In experiments on unstrained Na2MoO4 (Fd-3m), the optical gap is 4.57 eV (absorption edge from [F(R)hv]^2 plot, UV-Vis diffuse reflectance). Na2MoO4 (space group Fd-3m) (-1.5% biaxial strain in the (111) plane) was studied in PBE0@PBE, where its theoretical VBM–CBM gap equals 6.9 eV.

NaNiTe2 (space group C2/c) was studied in PBEsol, where its theoretical VBM–CBM gap equals 0.0 eV.

Within LDA, Fe2SiO4 (space group Fmm2) (+2.25% shear strain between [010] and [100]) is found to have a theoretical VBM–CBM gap of 0.0 eV.

Within PBEsol, Pt2GeSi (space group P21/m) is found to have a theoretical VBM–CBM gap of 0.0 eV.

Within PBEsol, TaMo2CN2 (space group Amm2) is found to have a theoretical VBM–CBM gap of 0.0 eV.

YInN2 (space group P4/mmm) (-2% biaxial strain in the (001) plane) was studied in r2SCAN (remark: doubtful: so small a gap may close between the k-points), where its theoretical VBM–CBM gap equals 0.1 eV.

In the lab, Li2ZrTeO6 (R3) shows a band gap of 4.06 eV. Within r2SCAN, Li2ZrTeO6 (space group R3) is found to have a theoretical VBM–CBM gap of 3.7 eV.

Within PBE, a freestanding sheet of GeSb2STe3 (-3% uniaxial strain in its plane, at right angles to a shortest lattice vector) is found to have a theoretical VBM–CBM gap of 0.4 eV.

In the lab, WSi2 (hexagonal, P6222) shows a band gap of 0.4 eV (film, resistivity vs temperature). Within HSE06, C40 WSi2 (-1% biaxial strain in the (11-20) plane) is found to have a theoretical VBM–CBM gap of 0.4 eV.

WN2 (space group P-6m2) was studied in HSE06, where its theoretical VBM–CBM gap equals 1.7 eV.

Within B3LYP, In2AlAs2Sb (space group P3m1) (at 2 GPa) (remark: doubtful: the run may have ended in a false, metastable or unconverged electronic or spin state) is found to have a theoretical VBM–CBM gap of 0.3 eV.

Within HSE06, ScAlO3 perovskite (space group Pnma) (+1.5% biaxial strain in the (010) plane) is found to have a theoretical VBM–CBM gap of 6.4 eV.